CaMgOS (space group Pca21), (120) surface, ending in CaS over MgO, from the bulk band edges
functional: HSE06
ionization energy: 5.7 eV

Ba3MoO6 (space group C2/m), (100) surface, ending in O over Ba, from the bulk band edges
functional: HSE06
ionization energy: 4.6 eV